| compound | space group | system | method | result |
|---|---|---|---|---|
| Mg2Zn2S3Te | R3m | - | PBEsol | effective mass of electrons 0.17 m₀ |
| SnGeS$_{4}$ | - | two-dimensional (2D) nanosheet, lattice fixed to that of SnGeSe$_{4}$ | HSE06 | EA 5.61 eV |